We ran r2SCAN+rVV10 on a surface Hf atom (bonded to 6 O, and to N of the adsorbate; 1.5 Å below the adsorbate-free surface's top heavy atom) beside intact adsorbed ZrCp(NMe2)3 on hydroxylated (-111) face of monoclinic-phase HfO2 bearing 2.3 terminal and 2.3 bridging OH groups per square nanometer (surface coverage 0.76 nm⁻²) and found that its shortest Hf–O bond is 2.07 Å, its longest Hf–O bond is 2.21 Å and its r(Hf_surf–N_ads) is 2.41 Å.